First-principles data

TaNb2WCo8 [P3m1, trigonal], Hf incorporated on the Nb sublattice (next to 12 Co, 1 Nb and 3 W), 1/6 substitution
functional: BEEF-vdW
average DOS within approximately ±0.4 eV of the Fermi level: 1.502 states/eV per atom

ordered InAs0.2Sb0.8 [Cm, monoclinic], neutral In-on-Sb antisite defect (site 3 of 4), 30-atom cell, μ_i = μ_i(pure element)
functional: GGA-PBEsol
remark: doubtful
formation enthalpy: 1.3 eV

Nb2Pt9Al [P4/mmm]
functional: r²SCAN
cell length a: 3.947 Å
unit-cell edge length c: 11.86 Å

Au10Zn2Bi [P-1, triclinic]
functional: rev-vdW-DF2
average DOS within approximately ±0.4 eV of the Fermi level: 0.345 states/eV per atom

ordered RuGe0.5Si0.5 [Fm-3m, cubic], neutral vacant Si site, 32-atom cell, μ_i = μ_i(pure element)
functional: r²SCAN
formation enthalpy: 1.1 eV

ThPtAl [P-62m, hexagonal], (10-10) face, 12.5 Å slab
functional: HSE
E_vac − E_F: 3.0 eV

HgZn2SSe2 [Pm], neutral Zn vacancy (site 1 of 4), 24-atom cell, from the pure elements
functional: AM05
remark: doubtful: it includes the strain energy of another functional's geometry
formation enthalpy: 3.0 eV

Ga2AlBN4 [P-42m, tetragonal], neutral vacant Ga site, periodic cell with 32 atoms
functional: r²SCAN
remark: doubtful
theoretical energy of the lowest unoccupied state relative to the highest occupied state: 0.584 eV

Ti3V2CN4 [I4mm, tetragonal], neutral vacant vanadium site (next to 6 N), periodic cell with 50 atoms
functional: DFT-LDA
average DOS within approximately ±0.4 eV of the Fermi level: 0.472 states/eV per atom

Sr4BiBr5 [C2/m, monoclinic]
functional: DD-PBE0
theoretical widest gap in the density of states around E_F: 2.679 eV
theoretical energy of the lowest unoccupied state relative to the highest occupied state: 2.679 eV

Li2InSbSe4 [I-4m2, tetragonal]
functional: r²SCAN
average DOS within approximately ±0.2 eV of the Fermi level: 0.079 states/eV per atom

Na2PdH4 [I4/mmm, tetragonal]
functional: r²SCAN
V/N: 13 A^3/atom

SnNi2Se2S [C2/m, monoclinic]
functional: DFT-LDA
remark: doubtful: it includes the strain energy of another functional's geometry
mixing energy relative to SnNi2Se3 and SnNi2S3 in the P-3m1 structure: 6.482 meV/atom

La2Zn3MnGe4 [P-4m2, tetragonal], neutral native Mn interstitial, 30-atom cell, μ_i = μ_i(pure element)
functional: SevenNet-0 (machine-learned potential)
formation enthalpy: 1.7 eV

CaLa2Zn [P4mm], (110) surface, 5.2 Å film
functional: HSE
average DOS within approximately ±0.2 eV of the Fermi level: 0.889 states/eV per atom

ZrSSe [Pmn2_1, orthorhombic], two-dimensional (2D) nanosheet, number of layers: 2
functional: r2SCAN+D3(BJ)-ATM
E_vac − E_VBM: 6.2 eV

YCuSi [Pmmm], neutral Cu vacancy, 24-atom cell
functional: HSE
average DOS within approximately ±0.4 eV of the Fermi level: 0.381 states/eV per atom

LaAuAl3Ga3 [P4mm, tetragonal]
functional: PET-OMAD-S (machine-learned potential)
polycrystalline transverse sound velocity: 1.834 km s⁻¹
Debye temperature (elastic): 228.9 K

VFe2Pt3, (110) thin film, t_film ≈ 8 Å, surface ∥ parent {110}_tet, Os replacing the outermost Fe
functional: GGA-PBEsol
remark: doubtful
theoretical band gap E_g: 0.0 eV

SrSn5Te6 [C2/m, monoclinic], (010) face, 20.2 Å slab
functional: HSE
CBM depth below vacuum: 4.3 eV

BaLa3 [P4/mmm, tetragonal], (110) face, 10.5 Å slab
functional: vdW-DF-cx
theoretical band gap E_g: 0.0 eV

LaRhPdIn2 [P4/nmm, tetragonal], (100) face, 4.5 Å slab
functional: r²SCAN
surface energy per unit area: 0.9 J m⁻²

TiAl2 [I41/amd], W substituting for Al (next to 8 Al and 4 Ti), 1 in 16
functional: r²SCAN
average DOS within approximately ±0.4 eV of the Fermi level: 0.458 states/eV per atom

MoPt2 [Immm]
functional: HSEsol+SOC
theoretical band gap E_g: 0.0 eV